HSE run on 4H-carborundum in P6₃mc, No. 186, Bᵢ, 4H polytype, charge +2, spin 1/2, about C3v symmetry, nucleus: C with 4 Si at 1.88 to 1.90 Å, 4.22 Å from the atom with the most spin, mean of 3 alike finished: smallest-magnitude principal component of the carbon-13 HFC tensor = 22.2 MHz, principal ¹³C hyperfine coupling constant of intermediate magnitude = 22.3 MHz, ¹³C hyperfine tensor eigenvalue with the largest absolute value = 29.6 MHz, core contribution to A_iso(¹³C) = -2.14 MHz
HSE run on diamond (carbon), N_C-V_C complex, charge -1, spin 1, about C3v symmetry, nucleus: C with 4 C at 1.49 to 1.55 Å, 1.49 Å from the atom with the most spin, mean of 3 alike finished: smallest-magnitude principal component of the carbon-13 HFC tensor = -8.88 MHz, principal ¹³C hyperfine coupling constant of intermediate magnitude = -10.7 MHz, ¹³C hyperfine tensor eigenvalue with the largest absolute value = -10.9 MHz, core contribution to A_iso(¹³C) = 1.26 MHz
HSE run on β-trisilicon tetranitride, C_Si-Hᵢ complex, charge 0, spin 1/2, about Cs symmetry, nucleus: C with 3 N at 1.44 to 1.47 Å, part of the defect and with the most spin (remark: this charge is never the stable one) finished: smallest-magnitude principal component of the carbon-13 HFC tensor = 173 MHz, principal ¹³C hyperfine coupling constant of intermediate magnitude = 175 MHz, ¹³C hyperfine tensor eigenvalue with the largest absolute value = 386 MHz, core contribution to A_iso(¹³C) = -81.6 MHz
HSE run on Si (elemental silicon), Ge_Si-Cᵢ complex, charge +1, spin 1/2, about Cs symmetry, nucleus: C with 3 Si at 1.77 to 1.85 Å, part of the defect and with the most spin (remark: sensitive to the k-mesh; rough, as it's sensitive to the k-mesh) finished: smallest-magnitude principal component of the carbon-13 HFC tensor = 8.62 MHz, principal ¹³C hyperfine coupling constant of intermediate magnitude = 8.68 MHz, ¹³C hyperfine tensor eigenvalue with the largest absolute value = 160 MHz, core contribution to A_iso(¹³C) = -59.8 MHz